Relaxed structures from a DFT study of SiH2 adsorbed on Si-terminated IrSi(011) (axes b < a < c) precovered with 10.2 F per nm²

They can include metastable forms and reference structures, such as a clean host or a free molecule. Learned potentials proposed many of the starting structures, and made any amorphous part.

A slab (F16H2Ir48Si49), relaxed in rev-vdW-DF2 with the first 48 atoms held:
115
Lattice="13.176 0 0 -5.5698 11.9409 0 0 0 22.5" pbc="T T F"
Si 6.923 2.416 6
Si -0.296 2.818 6
Si 2.237 5.401 6
Si 8.194 5.803 6
Si -2.449 8.386 6
Si 3.507 8.788 6
Si 6.04 11.371 6
Si -1.179 11.774 6
Ir 0.398 0.6 6.788
Ir 4.62 2.107 6.788
Ir 8.888 3.585 6.788
Ir -0.066 5.092 6.788
Ir 4.201 6.571 6.788
Ir 8.423 8.078 6.788
Ir -0.485 9.556 6.788
Ir 3.737 11.063 6.788
Ir 6.696 0.194 7.05
Ir 10.963 1.672 7.05
Ir 2.009 3.179 7.05
Ir 6.277 4.657 7.05
Ir -2.677 6.164 7.05
Ir 1.59 7.643 7.05
Ir 5.812 9.15 7.05
Ir -3.096 10.628 7.05
Si 2.703 0.961 7.837
Si 8.66 1.364 7.837
Si 11.193 3.947 7.837
Si 3.973 4.349 7.837
Si 6.506 6.932 7.837
Si -0.713 7.334 7.837
Si 1.82 9.917 7.837
Si 7.777 10.319 7.837
Si 12.434 0.724 8.916
Si 5.215 1.126 8.916
Si 7.747 3.709 8.916
Si 0.528 4.111 8.916
Si 3.061 6.694 8.916
Si 9.018 7.096 8.916
Si -1.625 9.68 8.916
Si 4.331 10.082 8.916
Ir 10.131 0.415 9.704
Ir 1.222 1.894 9.704
Ir 5.444 3.401 9.704
Ir 9.712 4.879 9.704
Ir 0.758 6.386 9.704
Ir 5.025 7.864 9.704
Ir -3.929 9.371 9.704
Ir 0.339 10.849 9.704
Ir 2.435 8.89 9.827
Ir -2.249 11.885 9.836
Ir 7.475 1.493 9.893
Ir 2.8 4.446 9.926
Ir 7.127 5.906 9.899
Ir -1.85 7.481 9.893
Ir 11.779 2.947 9.965
Ir 6.638 10.438 9.976
Si 3.537 2.233 10.616
Si 9.502 2.62 10.636
Si -1.177 5.252 10.636
Si 4.849 5.614 10.635
Si 7.306 8.209 10.692
Si 0.172 8.659 10.663
Si 2.546 11.24 10.674
Si -4.488 11.624 10.672
Si 1.353 5.263 11.809
Si -3.253 8.382 11.809
Si 5.125 11.018 11.768
Si -0.235 1.912 11.864
Si 8.525 4.871 11.978
Ir -2.615 6.168 12.335
Ir 5.487 8.571 12.347
Ir 6.067 4.342 12.401
Ir 0.724 11.628 12.412
Ir 1.475 7.544 12.474
Ir 7.299 11.587 12.5
Ir 10.599 1.39 12.552
Ir 8.28 2.648 12.566
Ir 1.873 2.89 12.55
Ir 3.64 5.764 12.592
Ir 7.986 7.178 12.626
Ir 3.152 9.981 12.554
Ir -3.255 10.635 12.601
Ir 4.062 1.272 12.664
Ir -0.56 4.315 12.736
Ir -0.992 8.866 12.652
Si 6.204 1.919 13.387
Si 4.055 3.576 13.549
Si 5.868 6.427 13.56
Si -0.512 6.627 13.562
Si 3.548 7.867 13.672
Si 1.096 9.659 13.726
Si -1.218 11.011 13.704
Si 1.869 0.824 13.883
Si 8.676 9.06 14.013
Si 3.959 11.611 14.036
F 0.29 0.543 14.473
Si 1.027 3.89 14.532
Si 10.407 2.463 14.621
F 11.168 3.896 14.77
F 7.445 9.723 14.808
F 6.267 1.956 14.993
F 8.9 2.957 15
F 5.068 10.992 15.014
F 8.456 0.28 15.061
H 1.739 5.064 15.099
F 4.021 3.652 15.154
F 5.923 6.382 15.162
F -0.537 6.698 15.167
F -3.53 8.545 15.186
F 3.578 7.935 15.27
F 1.138 9.6 15.319
F -1.163 11.062 15.298
F 2.485 1.001 15.359
H 0.452 3.054 15.623
F 10.923 1.686 15.909

A slab (F16H2Ir48Si49), relaxed in rev-vdW-DF2 with the first 48 atoms held:
115
Lattice="13.176 0 0 -5.5698 11.9409 0 0 0 22.5" pbc="T T F"
Si 6.923 2.416 6
Si -0.296 2.818 6
Si 2.237 5.401 6
Si 8.194 5.803 6
Si -2.449 8.386 6
Si 3.507 8.788 6
Si 6.04 11.371 6
Si -1.179 11.774 6
Ir 0.398 0.6 6.788
Ir 4.62 2.107 6.788
Ir 8.888 3.585 6.788
Ir -0.066 5.092 6.788
Ir 4.201 6.571 6.788
Ir 8.423 8.078 6.788
Ir -0.485 9.556 6.788
Ir 3.737 11.063 6.788
Ir 6.696 0.194 7.05
Ir 10.963 1.672 7.05
Ir 2.009 3.179 7.05
Ir 6.277 4.657 7.05
Ir -2.677 6.164 7.05
Ir 1.59 7.643 7.05
Ir 5.812 9.15 7.05
Ir -3.096 10.628 7.05
Si 2.703 0.961 7.837
Si 8.66 1.364 7.837
Si 11.193 3.947 7.837
Si 3.973 4.349 7.837
Si 6.506 6.932 7.837
Si -0.713 7.334 7.837
Si 1.82 9.917 7.837
Si 7.777 10.319 7.837
Si 12.434 0.724 8.916
Si 5.215 1.126 8.916
Si 7.747 3.709 8.916
Si 0.528 4.111 8.916
Si 3.061 6.694 8.916
Si 9.018 7.096 8.916
Si -1.625 9.68 8.916
Si 4.331 10.082 8.916
Ir 10.131 0.415 9.704
Ir 1.222 1.894 9.704
Ir 5.444 3.401 9.704
Ir 9.712 4.879 9.704
Ir 0.758 6.386 9.704
Ir 5.025 7.864 9.704
Ir -3.929 9.371 9.704
Ir 0.339 10.849 9.704
Ir -2.248 11.885 9.842
Ir 7.132 5.935 9.879
Ir -1.851 7.479 9.869
Ir 2.415 8.895 9.899
Ir 7.506 1.509 9.985
Ir 11.774 2.943 9.97
Ir 2.812 4.458 9.99
Ir 6.638 10.462 10.001
Si -1.193 5.253 10.648
Si 2.61 11.248 10.641
Si 3.5 2.219 10.653
Si 9.522 2.664 10.724
Si 4.866 5.607 10.664
Si 7.324 8.223 10.708
Si 0.116 8.68 10.719
Si -4.481 11.613 10.714
Si 1.25 5.26 11.797
Si 3.779 7.814 11.819
Si -3.227 8.475 11.836
Si 5.079 11.034 11.83
Si -0.224 1.948 11.877
Si 6.055 2.218 11.908
Si 8.57 4.961 11.984
Ir 0.659 11.644 12.173
Ir 6.161 4.74 12.446
Ir -2.583 6.214 12.35
Ir 3.45 5.544 12.547
Ir 1.42 7.584 12.475
Ir 5.771 8.757 12.485
Ir 7.281 11.624 12.535
Ir 10.564 1.405 12.593
Ir 8.228 2.75 12.601
Ir 1.879 2.888 12.616
Ir 3.007 9.986 12.554
Ir 4.061 1.274 12.7
Ir 8.058 7.283 12.68
Ir -1.058 8.893 12.689
Ir -3.227 10.763 12.7
Ir -0.591 4.319 12.781
Si 4.375 3.471 13.55
Si -0.516 6.654 13.604
Si -1.043 11.005 13.724
Si 5.875 6.67 13.89
Si 1.832 0.872 13.983
Si 3.746 11.694 13.993
Si 8.715 9.187 14.062
Si 2.004 8.82 14.417
F 0.242 0.599 14.527
F 4.308 6.387 14.485
Si 1.053 3.951 14.551
Si 10.379 2.478 14.662
F 8.096 0.456 14.793
F 11.178 3.889 14.819
F 7.475 9.804 14.897
F 8.871 3.019 15.007
H 1.797 5.128 15.083
F 4.695 11.119 15.149
F 4.364 3.539 15.156
F -0.584 6.697 15.213
F -3.495 8.636 15.224
F 6.586 6.706 15.334
F 0.876 9.481 15.328
F -0.986 11.238 15.301
F 2.445 1.048 15.459
F 3.011 8.28 15.525
H 0.478 3.168 15.683
F 10.827 1.704 15.976

A slab (F16Ir48Si48), relaxed in rev-vdW-DF2 with the first 48 atoms held:
112
Lattice="13.176 0 0 -5.5698 11.9409 0 0 0 22.5" pbc="T T F"
Si 6.923 2.416 6
Si -0.296 2.818 6
Si 2.237 5.401 6
Si 8.194 5.803 6
Si -2.449 8.386 6
Si 3.507 8.788 6
Si 6.04 11.371 6
Si -1.179 11.774 6
Ir 0.398 0.6 6.788
Ir 4.62 2.107 6.788
Ir 8.888 3.585 6.788
Ir -0.066 5.092 6.788
Ir 4.201 6.571 6.788
Ir 8.423 8.078 6.788
Ir -0.485 9.556 6.788
Ir 3.737 11.063 6.788
Ir 6.696 0.194 7.05
Ir 10.963 1.672 7.05
Ir 2.009 3.179 7.05
Ir 6.277 4.657 7.05
Ir -2.677 6.164 7.05
Ir 1.59 7.643 7.05
Ir 5.812 9.15 7.05
Ir -3.096 10.628 7.05
Si 2.703 0.961 7.837
Si 8.66 1.364 7.837
Si 11.193 3.947 7.837
Si 3.973 4.349 7.837
Si 6.506 6.932 7.837
Si -0.713 7.334 7.837
Si 1.82 9.917 7.837
Si 7.777 10.319 7.837
Si 12.434 0.724 8.916
Si 5.215 1.126 8.916
Si 7.747 3.709 8.916
Si 0.528 4.111 8.916
Si 3.061 6.694 8.916
Si 9.018 7.096 8.916
Si -1.625 9.68 8.916
Si 4.331 10.082 8.916
Ir 10.131 0.415 9.704
Ir 1.222 1.894 9.704
Ir 5.444 3.401 9.704
Ir 9.712 4.879 9.704
Ir 0.758 6.386 9.704
Ir 5.025 7.864 9.704
Ir -3.929 9.371 9.704
Ir 0.339 10.849 9.704
Ir 2.433 8.892 9.835
Ir -2.247 11.892 9.836
Ir 7.479 1.503 9.889
Ir 11.765 2.906 9.911
Ir 2.814 4.478 9.929
Ir 7.131 5.911 9.906
Ir -1.853 7.472 9.899
Ir 6.645 10.451 9.991
Si 3.542 2.235 10.625
Si 9.5 2.628 10.641
Si 4.862 5.61 10.632
Si -1.171 5.222 10.66
Si 7.304 8.22 10.69
Si 0.157 8.66 10.675
Si 2.541 11.251 10.665
Si -4.483 11.631 10.679
Si -3.253 8.428 11.817
Si 5.146 11.033 11.791
Si -0.212 1.963 11.876
Si 1.356 5.241 11.893
Si 8.516 4.914 11.978
Ir 5.422 8.527 12.339
Ir 1.931 2.902 12.36
Ir 6.064 4.353 12.421
Ir -2.65 6.22 12.362
Ir 0.757 11.709 12.425
Ir 10.632 1.417 12.548
Ir 1.479 7.556 12.474
Ir 7.323 11.627 12.517
Ir 8.332 2.702 12.601
Ir 3.667 5.855 12.591
Ir 7.962 7.228 12.642
Ir 3.15 10.013 12.551
Ir -3.242 10.683 12.615
Ir 4.115 1.34 12.702
Ir -0.615 4.351 12.671
Ir -0.994 8.867 12.681
Si 6.243 2.02 13.436
Si 3.96 3.671 13.569
Si 5.881 6.425 13.594
Si -0.5 6.604 13.563
Si 3.504 7.923 13.723
Si 1.08 9.704 13.706
Si -1.198 11.062 13.693
Si 1.876 0.96 13.875
Si 8.65 9.13 14.008
Si 3.926 11.689 14.018
F 0.305 0.65 14.47
Si 10.734 2.423 14.667
F 7.397 9.811 14.759
F -1.203 3.467 14.872
F 8.433 0.429 15.01
F 6.309 2.086 15.041
F 9.442 3.348 14.992
F 4.967 10.99 15.016
F 3.901 3.762 15.163
F 5.915 6.408 15.194
F -0.466 6.633 15.164
F -3.591 8.619 15.207
F 2.499 1.127 15.344
F 3.558 7.984 15.316
F 1.148 9.655 15.299
F -1.154 11.111 15.289
F 10.903 1.509 15.953
